Simulation summary

We ran r2SCAN+rVV10 on the reaction SnCl4(g) → SnCl3* + Cl* (dissociative adsorption; SnCl3 goes to the Ge rest atom and Cl to the Ge adatom) at an adatom and the nearest rest atom (bare Ge and bare Ge) on 2×2 adatom structure of clean Ge(111) (1.66 nm² surface cell) and found that its d(Sn–Ge) at the TS (bond formed) is 2.69 angstrom, its d(Cl–Ge) at the TS (bond formed) is 3.48 angstrom, its d(Sn–Cl) at the TS (bond cleaved) is 2.47 angstrom and its lower bound on the imaginary frequency of the transition state is 30 cm⁻¹.